Computed values

When SnTa2S6 in P1 (atomic ordering with P1 symmetry) is calculated with SG4 (remark: doubtful: it includes the strain energy of another functional's geometry), the formation energy per atom is -0.72 eV/atom.
When CsMnC3N3 in Fm-3m is calculated with DFT (PBEsol), the formation energy per atom is -0.20 eV/atom.
When Pb5Se7 in C2/m is calculated with hybrid DFT (HSE06) (remark: doubtful: it includes the strain energy of another functional's geometry), the formation energy per atom is -0.29 eV/atom.
We ran DFT (PBEsol) on CuRu2Co in P4/mmm and found that its formation energy per atom is 0.26 eV/atom.
We ran mBEEF on MoZr4N3 in P63/mmc and found that its formation energy per atom is -1.28 eV/atom.
We ran r2SCAN+rVV10 on WV2S6 in C2/m and found that its formation energy per atom is -0.95 eV/atom.
We ran DFT (PBEsol) on RuSc6Te2 in P-62m and found that its formation energy per atom is -0.76 eV/atom.
When Pt5Ni2RuTi2 in P4/mmm is calculated with DFT (PBEsol), the formation energy per atom is -0.42 eV/atom.
When zincblende boron phosphide is calculated with DFT-LDA, the formation energy per atom is -0.45 eV/atom. In the lab, it shows a formation enthalpy of -29 kcal/mol (cubic, 295 K, from violet phosphorus).
We ran DFT (PBEsol) on Ag5ScAs in P4/mmm and found that its formation energy per atom is 0.01 eV/atom.
When Si13C in Imm2 is calculated with DFT (r2SCAN), the formation energy per atom is 0.09 eV/atom.
When CuSrBaAsO in P-1 is calculated with SevenNet-0+D3(BJ) (machine-learned potential), the formation energy per atom is -1.43 eV/atom.
We ran PET-OMat-S (machine-learned potential) on CuSrSb2 in P4/nmm and found that its formation energy per atom is -0.50 eV/atom.
We ran vdW-DF-cx on yttrium titanium tantalate in P-31c and found that its formation energy per atom is -3.50 eV/atom.
We ran DFT (r2SCAN) on ZnIrLa in P-62m and found that its formation energy per atom is -0.68 eV/atom.
We ran hybrid DFT (HSE06) on WNb3S6 in R3 (remark: doubtful: it includes the strain energy of another functional's geometry) and found that its formation energy per atom is -0.90 eV/atom.
We ran SevenNet-l3i5 (machine-learned potential) on Ag2CuAu9 in Cmmm and found that its formation energy per atom is 0.00 eV/atom.
We ran DFT-LDA on trisodium hexafluoroaluminate in I4/mmm (remark: doubtful: it includes the strain energy of another functional's geometry) and found that its formation energy per atom is -3.17 eV/atom. Experimentally, Na3AlF6 (cryolite, monoclinic, P21/c) has a formation enthalpy of -3297 kJ/mol, or -3.417 eV/atom (298 K).
We ran PET-OMat-S (machine-learned potential) on InMnRh2 in P4/mmm and found that its formation energy per atom is -0.31 eV/atom.
When BaIrPtO6 in P312 is calculated with DFT-LDA (remark: doubtful: it includes the strain energy of another functional's geometry), the formation energy per atom is -1.48 eV/atom.
When CoRu4Mo3 in Cmm2 is calculated with MACE-MPA-0 (machine-learned potential), the formation energy per atom is 0.12 eV/atom.
We ran DFT (PBEsol) on NiIrP in P4/nmm and found that its formation energy per atom is -0.47 eV/atom.
We ran DFT (PBEsol) on Ag5Ge in R32 and found that its formation energy per atom is 0.03 eV/atom.
When GaAlSSe2 in P43 is calculated with DFT (PBEsol), the formation energy per atom is -0.71 eV/atom.